| crystal | symmetry | case | method | remark | result |
|---|---|---|---|---|---|
| bare CoSi2(111), ending in a Si-Co-Si trilayer | - | etch step HCl(g) → Cl (on 1 Si) + H (on 1 Co and 1 Si) (HCl breaking its H-Cl bond), 1.10 nm² cell | rev-vdW-DF2//r2SCAN+rVV10 | not checked against measurements | adsorption energy before reaction (negative if bound) -0.21 eV; reaction energy (from the separated reactants to the product) -1.38 eV |
| Al$_2$Ti | Cmmm, #65 | off-center substitutional Cl at the Al site, Al(4j), setting with a < b | RPBE + defect scattering theory | not checked against measurements | residual resistivity in the dilute limit (averaged over directions) 42.0 μΩ cm per at.% |
| perovskite SrTiO3 with 1 Hf for Ti in 4 formula units | - | (001) film clamped to the lattice of LaNiO3, space group P4, pseudocubic axes a ≤ b | DFT-LDA | the same calculation in r2SCAN+rVV10 missed its lab check; for one orientation of the dopants; the cell is polar, so this may be a frozen ferroelectric's response; r2SCAN+rVV10 missed a lab check of how strain shifts anatase's soft mode; omits the quantum motion that keeps real SrTiO3 non-polar | soft-mode frequency along a 208 cm-1; soft-mode frequency along b 208 cm-1; soft-mode frequency along c 131 cm-1; soft-mode share of the ionic permittivity along a 0.60; soft-mode share of the ionic permittivity along b 0.60; soft-mode share of the ionic permittivity along c 0.27 |
| reaction Al(Me-amd)(CH3)2* → Al(CH3)2* + Me-amd* on Ru(10-11) | - | Me-amd: N,N'-dimethylacetamidinate | harmonic transition-state theory on RPBE//rev-vdW-DF2 | - | log10 of the forward rate constant in s⁻¹ (200 °C) 9.4; log10 of the forward rate constant in s⁻¹ (300 °C) 10.1; log10 of the forward rate constant in s⁻¹ (400 °C) 10.5; log10 of the backward rate constant in s⁻¹ (300 °C, per site at unit coverages) 3.2; log10 of the reaction probability per collision from the gas (300 °C) -8.7 |
| bulk crystalline MgO | Fm-3m | etch reaction MgO(s) + 2 CF3COOH(g) → Mg(CF3COO)2(g) + H2O(g) | rev-vdW-DF2//r2SCAN+rVV10 | only r2SCAN+rVV10 has a lab check's verdict | overall reaction energy per atom removed 0.79 eV |
| H-covered Si(100)-(2×1) at 1 ML (one H per dimer atom) | - | reaction Si-H* + Hf(NEt2)4 → Si-Hf(NEt2)3* + HNEt2 (ligand exchange on a hydrogen-ended surface), cell cross-section 1.18 nm² parallel to the surface | transition-state theory on r2SCAN+rVV10 | not checked against measurements; a lower path may exist; crowded by its periodic images | log10 of the rate constant of crossing the barrier in s⁻¹ (from the adsorbed state, 100 °C) 4.0; log10 of the rate constant of crossing the barrier in s⁻¹ (from the adsorbed state, 200 °C) 5.9; log10 of the rate constant of crossing the barrier in s⁻¹ (from the adsorbed state, 300 °C) 7.1; log10 of the rate constant of crossing the barrier in s⁻¹ (from the adsorbed state, 400 °C) 8.0 |
| N2 adsorbed on fluorinated wurtzite ZnO(10-10), with 11.9 F per nm² | - | coverage 0.75 per nm², intact | r2SCAN+rVV10 | the surface is metastable, as it has a lower form | deformation energy of the surface 0.03 eV; deformation energy of the adsorbate 0.00 eV; interaction energy of the deformed adsorbate and surface -0.23 eV; nonlocal dispersion term of the adsorption energy -0.12 eV; zero-point energy change on adsorption 0.03 eV; highest harmonic wavenumber of the adsorbate 2429 cm-1 |
| monoclinic HfO$_2$(001) slab confined between the (001) faces of two Ti$_3$AlC electrodes | - | model's only Hf atom bonded to four O, one Al and one Ti in the monoclinic HfO2(001) in a stack | PBEsol on r2SCAN geometries | atoms' shifts narrowly missed their lab check; one small model of the interface; the stack's own moments are left out; the shift's zero is unsure by a few tenths of an eV; the frozen core made Hf's shifts 21% too large in test molecules | initial-state Hf 4f binding-energy shift (relative to the mean line 3 to 5.5 Å from the metal in the monoclinic HfO2(001)) -0.10 eV |
| thermal atomic layer deposition of Ir on Ir(111) using IrH(CO)$_4$, O$_3$ and H$_2$, pulsed in that order | - | doses: 10 Pa for 2 s then 100 Pa for 10 s then 100 Pa for 10 s, with 5 s purges | a mean-field microkinetic model on RPBE//rev-vdW-DF2 (worse than guessing on published processes) | this model missed its lab check; the model has no sink for the precursor's carbon, so any that stays limits growth; saturation is unsure, as dense layers rebuild the surface; unlimited, CVD-like growth from an endless supply of gas | net Ir growth per cycle (100 °C) 4.9 atoms/nm² |
| N site occupied by O in a stack of amorphous Ta$_2$O$_5$ between two TiN(001) contacts with an extra 5.2 O per nm² | - | 4.3 Å deep in the electrode from interface 1, site with 6 Ti nearest neighbours, areal density 8.6×10¹³ cm⁻² | HSE06 hybrid DFT | one site in one model; not checked against measurements | formation energy at the electrode's Fermi level (against O2 molecules and N2 molecules) -1.47 eV |
| Mo(110)-(2×1)-O (θ = 1/2, 3-fold hollow sites) | - | Si atom (in C3H9Si; bonded to 3 C, and to O of the surface) of reacted SiMe3Cl (split into C3H9Si (on O) and Cl (on Mo)), surface coverage 0.89 nm⁻² | PBEsol ΔSCF on r2SCAN+rVV10 geometries | not checked against measurements; other products may be lower | core-level Si 2p3/2 binding-energy shift (relative to Si bonded to 3 C and Cl in gaseous SiMe3Cl, after adding the adsorbate-free surface's work function) -0.94 eV |
| SiO$_2$ glass | - | one HF molecule, lowest-energy solute site in one amorphous cell, centred 2.63 Å from the nearest atom of the solute-free host, minimum solute–host separation r(H–O) = 1.73 Å | rev-vdW-DF2 on r2SCAN+rVV10 geometries | not checked against measurements; a learned potential made the glass | solution energy (from the free gas, negative if bound) -0.39 eV |
| TaRu | P4/mmm | r2SCAN structure | r2SCAN + Boltzmann transport with a constant mean free path | not checked against measurements; the lattice has imaginary phonons at 295 K in one or more functionals | transverse orbital magnetoresistance Δρ/ρ (averaged over three axes, with field times mean free path at 100 T nm) 0.45 %; transverse orbital magnetoresistance Δρ/ρ (averaged over three axes, with field times mean free path at 1000 T nm) 19 %; longitudinal orbital magnetoresistance Δρ/ρ (averaged over three axes, with field times mean free path at 100 T nm) 0.20 %; longitudinal orbital magnetoresistance Δρ/ρ (averaged over three axes, with field times mean free path at 1000 T nm) 7.2 % |
| gaseous ScH2⁻ | - | singlet, anion of: scandium dihydride | ωB97X-D3(BJ) | - | Sc-H distance (center to ligand) 1.914 Å; H-Sc-H angle 116 degrees |
| O vacancy occupied by a single H atom in amorphous In-Ga-Zn-O (In:Ga:Zn = 10:1:1) | - | averaged over 4 sites surrounded by 4 In | HSE06 hybrid DFT | a learned potential made the glass; not checked against measurements | reaction energy per H of filling the vacancy from H2 gas (negative if favourable) (charge 0 when empty and +1 when filled, Fermi level at the conduction band minimum) -0.53 eV |
| interstitial O in loosely packed, low-density amorphous InGaZnO$_4$ (5.24 g/cm³) | - | in the -1 charge state, where oxygen bonds to gallium atoms at 1.84, 1.87 and 1.93 Å | r2SCAN meta-GGA | a learned potential made the glass; a lower form of another sort isn't counted | Bader charge of that O -1.24 e |
| HfO$_2$:Sr (Pca2₁, 3.12% cation-site substitution, 1.56% of O sites vacant for charge balance) | - | (001) film, +3% biaxial strain, Hf$_{31}$SrO$_{63}$ SQS cell, single domain, axis 1 = long axis, axis 3 ∥ P (fluorite reference) | GGA-PBEsol | not checked against measurements | elastic constant C44 76 GPa; elastic constant C55 33 GPa; elastic constant C66 83 GPa |
| monoclinic ZrO$_2$ | P2$_1$/c, #14 | Ga replacing Zr, defect charge -1, excluding free-carrier scattering, n$_{def}$ = 1×10²⁰ cm⁻³, cell with a < b < c | HSE06 (partly with r2SCAN force constants) + T-matrix and Boltzmann transport | the same calculation in r2SCAN missed its lab check on dopants that give free carriers; the defect's scattering is probably a little low; the host's anharmonic force constants fit less well than usual | lattice thermal conductivity at 300 K (along a) 9.37 W/(m K); lattice thermal conductivity at 300 K (along b) 10.9 W/(m K); lattice thermal conductivity at 300 K (perpendicular to a and b) 8.33 W/(m K) |
| Al$_{0.67}$Sc$_{0.33}$N (wurtzite), Zn content 8.33% and Ti content 8.33% of cation sites | - | fully relaxed Al$_{24}$Sc$_{16}$Ti$_4$Zn$_4$N$_{48}$ supercell, one special quasi-random structure | GGA-PBEsol | the same calculation in r2SCAN+rVV10 missed its lab check | optical permittivity perpendicular to c 6.01; optical permittivity along c 6.51 |
| the reaction ScCl* → Sc* + Cl* on Al/Sc-terminated Al3Sc(111) precovered with 12.1 N per nm² | - | 1.16 nm² cell | r2SCAN+rVV10//rev-vdW-DF2 | the same calculation in rev-vdW-DF2 missed its lab check on clean surfaces' barriers; the surface itself rearranges; the layer has a lower arrangement that the search missed; the barrier may be too high, as the path starts above the reactants' lowest state; the layer rearranges into a higher form than its reference, and a lower one may exist; may include a further rebuilding of the surface | activation barrier from the adsorbed reactant 1.37 eV |
| complexation reaction [VOF$_2$(OH)(H$_2$O)$_2$] + HF ⇌ [VOF$_3$(H$_2$O)$_2$] + H$_2$O in aqueous medium | - | - | r2SCAN-D4/SMD//B3LYP-D4 with 12 explicit outer waters | not checked against measurements, and ωB97M-V/SMD's mean absolute error on binding constants is 1.8 log units; a species may have a lower form | log10 of the equilibrium constant at 25 °C 1.0 |
| the gas-phase reaction MgCl(NCO) → MgCl + NCO | - | - | a collision-limit estimate on r2SCAN-D4//PBE0-D3(BJ) | not checked against measurements | log10 of an upper bound on the high-pressure rate constant in s⁻¹ (200 °C) -30.5; log10 of an upper bound on the high-pressure rate constant in s⁻¹ (300 °C) -22.0; log10 of an upper bound on the high-pressure rate constant in s⁻¹ (400 °C) -16.1 |
| reaction AlH2(EtCp)* → AlH2* + (EtCp)* on Al/Co-terminated CoAl(110) | - | - | rev-vdW-DF2 | this method missed its lab check; the saddle has no imaginary mode on a rigid slab | activation barrier from the adsorbed reactant 0.61 eV; energy of the transition state relative to the gas-phase reactant -3.33 eV |
| P21/c monoclinic phase of HfO$_2$ with Gd dopants on 3.12% of cation sites and Ta co-dopants on 3.12% | - | fully relaxed Hf$_{30}$GdTaO$_{64}$ supercell, one special quasi-random structure | r2SCAN+rVV10 | not checked against measurements | shortest edge of the pseudocubic cell 5.097 Å; middle edge of the pseudocubic cell 5.193 Å; longest edge of the pseudocubic cell 5.260 Å |
| gas-phase dissociation SbH2(vinyl) → SbH2 + C2H3 | - | - | ωB97M-V//ωB97X-D3(BJ) | not checked against measurements | bond dissociation energy at 0 K 2.72 eV |
| TiCp(OMe)3 adsorbed on hydroxylated α-Al2O3(0001), with 15.3 bridging OH per nm² | - | molecular adsorbate, areal density 0.73 nm⁻² | r2SCAN+rVV10 | not checked against measurements | adsorption energy (negative if bound) -1.02 eV |
| electron-induced cleavage of a free RuO(OH)$_2$ molecule into neutral RuO(OH), the OH⁺ fragment ion and 2 outgoing electrons | - | - | r2SCAN-D4//ωB97X-D3(BJ) | not checked against measurements; a ground state's spin is unsure | thermochemical threshold energy at 0 K 16.79 eV |
| gas-phase dissociative ionization e⁻ + MoCl3(NMe2) → MoCl3⁺ + NMe2 + 2 e⁻ | - | - | ωB97M-V//ωB97X-D3(BJ) | not checked against measurements | thermochemical threshold energy at 0 K 11.87 eV |
| amorphous InGaZnO_x (In/Ga/Zn molar ratio 1/1/2) | - | Zn atom (neighbours O at 1.88, 1.88 and 2.01 Å; nearest metal Zn at 2.91 Å; 1.94 Å from the defect) at an O vacancy (charge +2; the missing O was bonded to 1 Ga and 2 Zn; nearest metals Zn at 1.9 Å, Zn at 2.1 Å, Ga at 2.6 Å, Ga at 3.1 Å and Zn at 3.2 Å) | r2SCAN meta-GGA | not checked against measurements; a learned potential made the glass; without the cell's charged background, about 0.2 eV higher per unit of positive charge; with the core hole its sign may differ | initial-state Zn 1s binding-energy shift (relative to its element's mean in the defect-free film) 0.74 eV; initial-state Zn 1s binding-energy shift (relative to the same atom without the defect) 1.37 eV |
| clean m-HfO$_2$(001) | - | etch step CF4(g) → CF3 (on 1 Hf and 1 O) + F (on 2 Hf) (CF4 breaking its C-F bond), simulation cell with a 1.06 nm² cross-section parallel to the surface | r2SCAN+rVV10 | the surface is metastable, as it has a lower form | Bader charge of the reacting Hf atom at the transition state 2.71 e; Bader charge of the reacting O atom at the transition state -1.25 e; Bader charge of the reacting C atom at the transition state 2.53 e; Bader charge of the reacting F atom at the transition state -0.72 e |
| amorphous InGaZnO_x (In/Ga/Zn molar ratio 5/1/3) | - | O atom (bonded to 2 In and 1 Zn; 3.50 Å from the defect) at interstitial H (charge -1; as a hydroxyl; nearest metals Zn at 2.7 Å, In at 2.8 Å, In at 2.8 Å, In at 2.8 Å and Zn at 2.9 Å) | r2SCAN meta-GGA | not checked against measurements; a learned potential made the glass; it may ionize in a larger cell; metals trap two of the electrons, and in HSE06 such forms are almost never as stable as charge +1; includes a lasting rearrangement of the glass; without the cell's charged background, about 0.2 eV higher per unit of positive charge; with the core hole its sign may differ | initial-state O 1s binding-energy shift (relative to its element's mean in the defect-free film) -0.39 eV; initial-state O 1s binding-energy shift (relative to the same atom without the defect) -0.02 eV |
| gas-phase ion-pair formation e⁻ + RhCp(C2H4)2 → RhCp(C2H4)⁻ + C2H4⁺ + e⁻ | - | - | B2GP-PLYP-D3(BJ)//ωB97X-D3(BJ) | not checked against measurements | thermochemical threshold energy at 0 K 11.20 eV |